Calculated properties

| crystal | symmetry | functional | transparency bandwidth above the lowest plasmon energy [eV] | spectral bandwidth of optical hyperbolicity [eV] | C*<sub>ab</sub> | L* value | CIELAB a* | CIELAB b* |
|---|---|---|---|---|---|---|---|---|
| CHf<sub>3</sub>N<sub>3</sub>Zr | Pm-3m | r2SCAN meta-GGA | 0.00 | 0.00 | 43 | 92 | -12 | 41 |